{"formula": "PtCuAsS2", "sg": "Cmc2_1, no. 36", "xc": "HSE06 + SOC", "largest eigenvalue of the hole effective mass tensor [m₀]": 0.83, "valence-band density-of-states effective mass [m₀]": 0.54, "valence-band effective DOS at 300 K [per cm³]": 9.9e+18}